Simulation summary

crystal, system, method, remark, molecular adsorption energy (negative if bound) [eV]
clean tungsten (110) surface, "Mo(C6H6)2 adsorbed on a full inhibitor layer of (dimethylamino)trimethylsilane (bound by SiMe3(NMe2) → SiC5H14N* + ½ H2; 2.0 per nm²), less one molecule per cell,, 1.48 nm² supercell", rev-vdW-DF2//r2SCAN+rVV10, not checked against measurements; a structure isn't fully relaxed, -2.99
amorphous SiO₂ with 4.1 OH/nm², "Mo(CO)6 adsorbed on a full inhibitor layer of acetic acid (bound by AcOH + OH* → C2H3O2* + H2O; 3.4 per nm²), 1.45 nm² supercell", r2SCAN+rVV10, not checked against measurements; one patch of a glass that a learned potential made; the slab has a lower form, -0.70
clean (100) surface of TiN, "tricarbonyl(trimethylenemethane)ruthenium adsorbed on a full inhibitor layer of trimethoxy(propyl)silane (bound by Si(nPr)(OMe)3 → SiC5H13O2* + CH3O*; 1.7 per nm²), less one molecule per cell,, 1.78 nm² supercell", r2SCAN+rVV10, not checked against measurements, -1.69
amorphous HfO2 with 6.7 OH per nm², "PH3 adsorbed, 1.19 nm² cell", rev-vdW-DF2//r2SCAN+rVV10, not checked against measurements; one patch of a glass that a learned potential made, -0.50
a-Si₃N₄ with 4.3 NH₂/nm² and 4.3 NH/nm², "tricarbonyl(1,3-cyclohexadiene)ruthenium adsorbed, 1.16 nm² supercell", rev-vdW-DF2//r2SCAN+rVV10, not checked against measurements; one patch of a glass that a learned potential made; the slab has a lower form, -0.69
clean ruthenium (0001) surface, "trihydrido(trimethylamine)aluminium adsorbed on a full inhibitor layer of aniline (bound by aniline → C6H6N* + ½ H2; 1.9 per nm²), 1.57 nm² supercell", optB88-vdW//r2SCAN+rVV10, not checked against measurements, -3.09
amorphous Al₂O₃ with 7.2 OH/nm², "MoCl5 adsorbed on a full inhibitor layer of (dimethylamino)trimethylsilane (bound by SiMe3(NMe2) + H* → SiC3H9* + C2H7N; 2.7 per nm²), 1.11 nm² supercell", rev-vdW-DF2//r2SCAN+rVV10, not checked against measurements; one patch of a glass that a learned potential made; the slab has a lower form, -0.58
clean copper (111) surface, "tetrakis(dimethylamido)hafnium adsorbed on a full inhibitor layer of diethyl sulfide (bound by Et2S → C4H9S* + ½ H2; 2.7 per nm²), 1.48 nm² supercell", rev-vdW-DF2//r2SCAN+rVV10, not checked against measurements, -0.64
amorphous TiO₂ with 4.1 OH/nm², "tricarbonyl(trimethylenemethane)ruthenium adsorbed on a full inhibitor layer of butanethiol (bound by BuSH + OH* → C4H9S* + H2O; 2.7 per nm²), less one molecule per cell,, 1.46 nm² supercell", optB88-vdW//r2SCAN+rVV10, not checked against measurements; one patch of a glass that a learned potential made, -0.78
Cl-passivated Si(100)-2×1 with each dimer atom bonded to one Cl, "HfCl4 adsorbed, 1.18 nm² supercell", ωB97M-V//r2SCAN+rVV10, not checked against measurements, -0.38
clean molybdenum (110) surface, "dicarbonyl(methylcyclopentadienyl)(nitrosyl)molybdenum adsorbed on a full inhibitor layer of (dimethylamino)trimethylsilane (bound by SiMe3(NMe2) → SiC5H14N* + ½ H2; 2.0 per nm²), less one molecule per cell,, 1.54 nm² supercell", rev-vdW-DF2//r2SCAN+rVV10, not checked against measurements; the adsorbed molecule has taken so much charge that it has all but reacted, -6.23
amorphous Ta₂O₅ with 4.7 OH/nm², "butylphosphonic acid adsorbed, 1.27 nm² supercell", ωB97M-V//r2SCAN+rVV10, not checked against measurements; one patch of a glass that a learned potential made; the slab has a lower form, -2.26